crystal & symmetry & case & observed & method & remark & result \\
\hline
Ti₄Co₇Ni & P2/m & - & - & r2SCAN & - & ΔEf -0.2 eV atom⁻¹ \\
rock-salt barium oxide & Fm-3m & +2.4% uniaxial strain along [001], other dimensions held & unstrained BaO (Fm-3m): band gap 4.2 eV (single crystal) & HSE06 & - & computed energy gap 3.3 eV \\
lead dioxide & C2/m & - & PbO2 (tetragonal, P42/mnm): formation enthalpy -277.4 kJ/mol, or -0.9584 eV/atom (298 K) & HSE06 & - & ΔEf -0.7 eV atom⁻¹ \\
CdMg₃O₄ & Cmmm & - & - & r2SCAN & - & computed Eg^dir 3.305 eV \\
AgTaO3 & C2/m & +1.6% biaxial strain in the (010) plane & - & r2SCAN & - & min. optical phonon freq. at Γ (imag. as negative) 36.27 cm-1; ⟨ε∞⟩ 4.664; static refractive index n(0) averaged over directions 2.160 \\
Ta₂Pd₅RuSi₄ & I4/mmm & - & - & PET-MAD-S 1.6 (machine-learned potential) & - & V/N 14 Å³ per atom \\
SrCaAuP & F-43m & - & - & PBEsol & - & conduction-band effective mass 0.13 m₀ \\
RuCu3Al4 & Cmmm & - & - & r2SCAN & - & V/N 13 Å³ per atom \\
YTi2TaO8 & I-4m2 & on the lattice of LaTi2TaO8 & - & LDA & - & computed Eg^dir 2.536 eV \\
SrMg2PtCd & I4mm & on the lattice of SrMg2PtIn & - & r2SCAN & - & mean nearest-neighbor separation 2.840 Å; average distance from the Cd site to its 5 nearest neighbors 2.957 Å \\
MgZnIn & P-62m & - & - & PBEsol & - & ΔEf -0.1 eV atom⁻¹ \\
CuInSi₂O₆ & R32 & - & - & r2SCAN & - & near-Fermi-level density of states (DOS, window half-width ≈ 0.4 eV) 0.526 states/eV per atom; highest phonon frequency at q = 0 for the cell used in the calculation 839.2 cm-1 \\
Pb3Zn2Te5 & I-4m2 & on the lattice of Hg3Zn2Te5 & - & PBEsol & without LO-TO splitting & highest phonon wavenumber at q = 0 (without LO–TO splitting) 230 cm-1 \\
SrCuSn & P6₃/mmc & - & - & PET-OMAD-S (machine-learned potential) & - & modulus of rigidity (Hill average) 14.38 GPa; modulus of elasticity (Hill average) 38.72 GPa; C11 76.65 GPa; C12 60.55 GPa; C13 25.42 GPa; C33 42.22 GPa \\
Sc₂InAlN₄ & Pm & +0.5% biaxial strain in the (010) plane & - & HSE06 & - & computed Eg^dir 3.102 eV \\
Sn₃SeS₅ & R3 & -0.75% uniaxial strain along [11-20] & - & GW (G0W0@r²SCAN) & - & computed energy gap 2.3 eV \\